With r²SCAN, we obtain for an O atom (bonded to 3 In and 1 Zn; 2.95 Å from the defect) at an O vacancy (charge +2; the missing O was bonded to 1 In and 3 Zn; nearest metals Zn at 1.9 Å, Zn at 2.1 Å, In at 2.6 Å, Zn at 2.9 Å and Ga at 3.3 Å) in amorphous InGaZnO4 (cooled at 270 K/ps) (remark: not checked against measurements; a learned potential made the glass; includes a lasting rearrangement of the glass; without the cell's charged background, about 0.2 eV higher per unit of positive charge; with the core hole its sign may differ) an initial-state contribution to the O 1s binding energy shift from the average over O atoms in the defect-free film of -0.12 eV and an O 1s binding energy shift without final-state effects, relative to the same atom in the absence of the defect of 0.05 eV.